Simulation summary

| formula | space group | system | functional | remark | result |
|---|---|---|---|---|---|
| Al4Si | No. 87 | - | HISS | - | V/N 15.5 Å3/atom |
| AlInN2 | No. 115 | +2% uniaxial strain along [100] | r²SCAN+D3(BJ) | - | static k value 10.1 |
| NaLuO2 | No. 194 | at 6 GPa | r2SCAN | - | lattice constant a 3.259 Å; lattice constant c 10.88 Å; ρ 7.631 g cm⁻³; nearest-neighbor distance averaged over all atoms 2.269 Å; shortest Lu–neighbor distance in the first coordination shell 2.212 Å; distance from lutetium to the furthest atom in its first coordination sphere 2.212 Å |
| In4BiSb3 | No. 215 | +2.4% uniaxial strain along [001] | vdW-DF2 | without LO-TO splitting | top zone-centre optical mode 138 cm^-1 |
| YInGe2O7 | No. 5 | +2% biaxial strain in the (001) plane, other dimensions held | r2SCAN | - | static k value 10.4 |
| Al2PSb | No. 26 | +1.2% uniaxial strain along [001] | r²SCAN+D3(BJ)-ATM | - | V/N 24.5 Å3/atom |
| LaRh2Si2N | No. 139 | +3% biaxial strain in the (100) plane | PET-OMAD-S (machine-learned potential) | - | V/N 15.9 Å3/atom |
| TaPt4 | I4/m | - | HSEsol | - | calculated bandgap energy 0.00 eV |
| PtAg3 | No. 12 | - | EAM (force field) | - | isotropic shear modulus μ (Hill approximation) 43.68 GPa; Young's modulus (Voigt–Reuss–Hill average) 118.6 GPa; VRH Poisson's ratio 0.358; longitudinal wave speed c_L in a polycrystal 3.820 km/s; aggregate shear-wave velocity V_S 1.796 km/s; Debye temperature (elastic) 239.3 K |
| LaCuSn | No. 186 | on the lattice of LaAuSn | r2SCAN | - | density of states within about 0.2 eV of the Fermi energy 0.179 states/eV per atom |
| Mg4IrAuSn2 | No. 187 | - | PBEsol | - | formation enthalpy -0.36 eV atom⁻¹ |
| MgWSe4 | No. 15 | - | GW (G₀W₀@HSE06) | - | calculated bandgap energy 0.88 eV |
| Ni5AuAg2 | No. 42 | - | PBEsol | - | ρ 11.45 g cm⁻³; nearest-neighbor distance averaged over all atoms 2.521 Å; lattice constant a 5.248 Å; unit-cell parameter b 8.566 Å; lattice constant c 9.111 Å; avg. distance from Au to its 12 NNs 2.645 Å |
| LuSc3S3O4 | No. 38 | - | mTASK | - | orientationally averaged effective hole mass (harmonic average) 0.677 m_0 |
| SrCuP | P-6m2 | - | r2SCAN | - | density of states within about 0.2 eV of the Fermi energy 0.188 states/eV per atom; ⟨v_F⟩ 3.253 10⁵ m/s; isotropic shear modulus μ (Hill approximation) 49.69 GPa; Young's modulus (Voigt–Reuss–Hill average) 121.2 GPa; second-order elastic constant C11 162.9 GPa; second-order elastic constant C12 41.48 GPa |
| Na2CsNbO4 | No. 121 | -1% biaxial strain in the (001) plane | BLYP+D3(BJ) | - | V/N 17.4 Å3/atom |